Computed values

[r2SCAN+rVV10 with PBEsol's Born charges and ε∞] SrTiO3 in its perovskite form, (110) film clamped to the lattice of LaNiO3, space group Imm2, pseudocubic axes a ≤ b, single domain at 0 K and fixed strain (remark: this method missed its lab check; functionals disagree on whether it's polar; seems to include a switch that may be irreversible; the cell is polar, so this may be a frozen ferroelectric's response; omits the quantum motion that keeps real SrTiO3 non-polar): out-of-plane dielectric constant between fields of ±1 MV/cm = 249, electric-field-induced polarisation at 1 MV/cm along the stiffer of the two film-normal directions = 16.90 μC cm⁻², energy-storage density W at 1 MV/cm normal to the film in the stiffer sense = 5.62 J/cm³
[r2SCAN+rVV10] yttrium and niobium co-doped ZrO2, antipolar orthorhombic phase (Pbca), at 12.5% and 12.5% of cation sites, respectively, fully relaxed, single Zr24Y4Nb4O64 SQS: effective coordination number of Y = 6.8, average bond length of Y = 2.261 Å, effective coordination number of Zr = 6.8, average bond length of Zr = 2.150 Å, effective coordination number of Nb = 6.6, average bond length of Nb = 2.048 Å